Simulation summary

compound  system  theory  remark  size of the quadrupole coupling C_Q of ²H (mean over the 6 sites where it's bonded to 1 In and 1 Zn) [MHz]
reduced-density amorphous InGaZnO$_4$ (ρ = 5.24 g cm⁻³)  H on metal at an O vacancy holding one H (charge -1; with two electrons trapped on metals)  HSE06 on r2SCAN geometries  such values missed their lab check, which had only other elements; a learned potential made the glass; some sites may ionize in a larger cell; some sites include a lasting rearrangement of the glass; most sites are probably less stable than at charge +1  0.064